Calculated properties

[DFT (PBEsol)] InPdPtLa (No. 186): mean density of states in a window of roughly ±0.2 eV centred on EF = 0.516 states/eV per atom, Hill-averaged shear modulus GH = 36.07 GPa, Hill-averaged Young's modulus = 97.28 GPa, elastic constant C11 = 167.5 GPa, elastic constant C12 = 101.4 GPa, elastic constant C13 = 74.03 GPa
[hybrid DFT (HSE06)] MgCu6O8 (Fm-3m), neutral O interstitial, 30-atom cell, from the pure elements (remark: doubtful: it includes the strain energy of another functional's geometry): energy of formation = 1.8 eV
[DFT (r2SCAN)] (001)-oriented ZnMgSi2O6 surface (No. 15), 5.0 Å film: surface energy = 1.3 J/m^2
[DFT (r2SCAN)] (11-20)-oriented CsHSe surface (No. 160), 14.0 Å film: VBM depth below vacuum = 4.5 eV
[DFT (PBEsol)] SnSi11 (No. 6), point defect As_Si (site 6 of 11), 1 in 22: substitution energy E_sub = 0.3 eV
[revTPSS] Cs3PoSe (No. 174), point defect V_Po⁰ (site 2 of 2), 30-atom cell (remark: doubtful: the moment doesn't fit the electron count, so bands are partly filled on this k-mesh): total spin moment per cell = 1 Bohr magnetons, maximum local spin moment = 0.009 Bohr magnetons
[hybrid DFT (HSE06)] AlB2-type YB2 (P6/mmm), (10-11) surface, 11.4 Å film: electron work function = 3.2 eV
[DFT (PBEsol)] calcium metagermanate perovskite (No. 62), point defect Zn_Ge, 1 in 8 (remark: doubtful: the moment doesn't fit the electron count, so bands are partly filled on this k-mesh): total spin moment per cell = 1.845 Bohr magnetons, maximum local spin moment = 0.159 Bohr magnetons
[HLE17] Ir2YLaP2O2 (No. 99), point defect S_P (site 1 of 2), 1 in 8: mean density of states in a window of roughly ±0.4 eV centred on EF = 0.335 states/eV per atom
[B3LYP+SOC] zinc-blende aluminum phosphide: Hill-averaged shear modulus GH = 53.90 GPa, Hill-averaged Young's modulus = 133.3 GPa, elastic constant C11 = 134.7 GPa, elastic constant C12 = 59.21 GPa, elastic constant C44 = 68.41 GPa, ν_VRH = 0.237
[r²SCAN+D3(BJ)-ATM] AcZn2PN4 (I-42m), C substituting for N, 1 in 16: substitution energy E_sub = 3.1 eV
[DFT (r2SCAN)] Ga3In5Ba2 (No. 115): E_form = -0.5 eV atom⁻¹